{"formula": "titanium carbide (TiC)", "sg": "Fm-3m", "case": "vacancy-mediated Be diffusion, on Ti's site, paired with a vacancy of Ti", "xc": "r2SCAN meta-GGA", "remark": "not checked against measurements; a lower path may be missing; may be too low, as another hop didn't converge; activation energies built on it missed their lab check", "migration barrier (in all three dimensions) [eV]": 4.85, "top of the highest hop in which the guest moves (above the lowest guest-vacancy pair) [eV]": 3.07}
{"formula": "amorphous HfO2 capacitor with Ti3AlC(001) electrodes", "case": "Ti atom (bonded to 1 O at 2.08 Å, 1 C at 2.10 Å and 4 Al at 2.73 to 3.08 Å; bonded to the added O; 1.8 Å into the electrode from the electrode's outer plane) at O on C's site (2.0 Å into the electrode from the electrode's outer plane) in a stack", "xc": "LAK ΔSCF on r2SCAN geometries", "remark": "atoms' shifts narrowly missed their lab check; one small model of the interface; the stack's own moments are left out", "core-level Ti 2p binding-energy shift (relative to the same atom without the defect) [eV]": 0.06}
{"formula": "α-Al2O3", "sg": "R-3c", "case": "C on Al's site next to a vacancy of O, net spin 0 μB at charge +1 and 1 μB at charge 0, in a metastable form at charge 0", "xc": "HSE06 hybrid DFT", "remark": "one charge is never the lowest (negative U); such energies were too low in their lab check", "vertical emission energy if radiative (electron capture at charge +1) [eV]": 1.75, "vertical photoionization energy (electron release from charge 0) [eV]": 4.98, "vertical emission energy if radiative (hole capture at charge 0) [eV]": 3.14, "vertical photoionization energy (hole release from charge +1) [eV]": 6.37}
{"formula": "ordered inverse spinel zinc orthostannate", "sg": "P4122", "case": "Mo interstitial", "xc": "r2SCAN with HSE06 band edges", "remark": "a lower state may be missing; a further charge may be stable", "highest stable charge [e]": 6, "lowest stable charge [e]": 2}
{"formula": "non-crystalline In-Ga oxide of metal composition In:Ga = 3:1", "case": "Ga atom (with a share of the trapped electrons; neighbours O at 1.90, 1.91 and 1.98 Å; nearest metal Ga at 2.70 Å; 3.89 Å from the defect) at interstitial H (charge -1; as a hydroxyl; nearest metals In at 2.6 Å, In at 2.6 Å, In at 2.7 Å, In at 2.7 Å and In at 3.1 Å)", "xc": "LAK ΔSCF on r2SCAN geometries", "remark": "not checked against measurements; a learned potential made the glass; metals trap two of the electrons, and in HSE06 such forms are almost never as stable as charge +1; includes a lasting rearrangement of the glass; without the cell's charged background, about 0.2 eV higher per unit of positive charge", "core-level Ga 2p binding-energy shift (relative to its element's mean in the defect-free film) [eV]": -0.40}
{"formula": "a-In–Ga–Zn–O with cation ratio In:Ga:Zn = 10:1:1", "case": "In atom (bonded to 5 O; 3.82 Å from the defect) at an O vacancy holding one H (charge +1; as H on metal; the missing O was bonded to 2 In and 1 Ga; nearest metals Ga at 2.0 Å, In at 2.3 Å, In at 2.7 Å, Zn at 3.7 Å and Ga at 3.8 Å)", "xc": "r2SCAN meta-GGA", "remark": "not checked against measurements; a learned potential made the glass; without the cell's charged background, about 0.2 eV higher per unit of positive charge; with the core hole its sign may differ", "initial-state In 1s binding-energy shift (relative to its element's mean in the defect-free film) [eV]": 0.41, "initial-state In 1s binding-energy shift (relative to the same atom without the defect) [eV]": -0.04}
{"formula": "NH2/NH-terminated β-Si3N4(0001) (6.0 NH2 nm⁻², 6.0 NH nm⁻²)", "case": "reaction N-H* + SbCl3 → N-SbCl2* + HCl (first ligand exchange), 1.50 nm² cell", "xc": "rev-vdW-DF2//r2SCAN+rVV10", "remark": "r2SCAN+rVV10 missed its lab check on barriers; a higher saddle may lie on the way; no saddle was found", "activation barrier (from the adsorbed state) [eV]": 1.60}
{"formula": "monoclinic HfO2", "sg": "P21/c", "case": "Ca on Hf's site next to N on O's site, charge 0, spin 1/2, on the O site with 3 Hf at a mean 2.08 Å, about C1 symmetry, nucleus: Hf with 6 O at 2.05 to 2.25 Å and 1 N at 2.40 Å, 2.4 Å from the atom with the most spin", "xc": "DD-PBE0 on HSE06 geometries", "remark": "the isotropic part lacks core polarization", "isotropic ¹⁷⁷Hf hyperfine coupling a [MHz]": -9.62, "axial ¹⁷⁷Hf hyperfine coupling b (A∥ = a + 2b) [MHz]": 1.47}
{"formula": "amorphous In-Ga oxide (In:Ga = 1:2)", "case": "In atom (bonded to 5 O; 3.19 Å from the defect) at an O vacancy holding one H (charge +1; as H on metal; the missing O was bonded to 1 In and 2 Ga; nearest metals Ga at 1.7 Å, In at 2.2 Å, Ga at 2.4 Å, In at 3.2 Å and Ga at 3.6 Å)", "xc": "LAK on r2SCAN geometries", "remark": "such values missed their lab check, which had only other elements; a learned potential made the glass", "quadrupole coupling C_Q of ¹¹⁵In [MHz]": -298}
{"formula": "second transition state in the aqueous cleavage of the B-O bond of B(OH)2-OSi(OH)3 (a cluster model of borosilicate glass) by F⁻", "case": "6 further explicit waters, etchant at 1 mol/L, associative path; at this point: B-O breaks", "xc": "B3LYP-D4/C-PCM", "B-O distance (bond to the leaving group) [Å]": 2.284, "magnitude of the imaginary frequency [cm-1]": 121}
{"formula": "4H-SiC", "sg": "P63mc", "case": "O on C's site next to Sc on Si's site, on the hexagonal site of C and the quasi-cubic site of Si, net spin 0 μB at charge +1 and 1 μB at charge 0", "xc": "HSE06 hybrid DFT", "transition level above valence band (+1/0) [eV]": 2.50, "transition level below conduction band (+1/0) [eV]": 0.64}
{"formula": "aluminum nitride (AlN)", "case": "Ga atom occupying an Al lattice site, neutral", "xc": "HSE06 (partly with r2SCAN force constants) + T-matrix", "remark": "not checked against measurements", "lowest resonant phonon-scattering frequency (sharp or broad, from the scattering phase shifts) [THz]": 5.9}
{"formula": "reaction AlH(CH3)2* → AlH(CH3)* + CH3* on Al/Ni-terminated NiAl(110) precovered with 3.0 (EtCp) per nm²", "case": "1.64 nm² cell", "xc": "RPBE//rev-vdW-DF2", "remark": "the saddle has no imaginary mode on a rigid slab; the clean surface's cell may differ in width", "energy of the transition state less that on the clean surface, both relative to the gas [eV]": 0.74}
{"formula": "bimolecular oxidative-addition reaction between RhCl(CO)2(g) and GeH4(g) producing RhH(GeH3)Cl(CO)2(g)", "xc": "r2SCAN-D4//ωB97X-D3(BJ)", "remark": "the same calculation in ωB97M-V missed its lab check on activation energies", "transition-state enthalpy at 298 K (relative to the separated reactants, singlet path, step 2 of 2) [kJ/mol]": -73.7}
{"formula": "CO adsorbed on GaAs(100)-(2×2), ending in As dimers with one H each", "case": "coverage 0.78 per nm², intact", "xc": "r2SCAN+rVV10", "deformation energy of the surface [eV]": 0.00, "deformation energy of the adsorbate [eV]": 0.00, "interaction energy of the deformed adsorbate and surface [eV]": -0.19, "nonlocal dispersion term of the adsorption energy [eV]": -0.11, "zero-point energy change on adsorption [eV]": 0.02, "highest harmonic wavenumber of the adsorbate [cm-1]": 2182}
{"formula": "α-cristobalite SiO2(101) slab bearing 4.9 single silanols (≡Si-OH) per square nanometer of surface", "case": "band of the antisymmetric C-H stretch of CH2 bonded to C and N (2 modes per cell) at the reacting site after the step O-SiMe3* + SiH2(NEt2)2 → O-SiH2(NEt2)* + SiMe3(NEt2) (earlier: SiMe3(NMe2) binds at O-H and loses NMe2 as HNMe2), 1.6 nm² cell", "xc": "rev-vdW-DF2", "remark": "not checked against measurements; the product may have lower forms", "infrared intensity (per cell, field normal to the surface) [km/mol]": 1.8}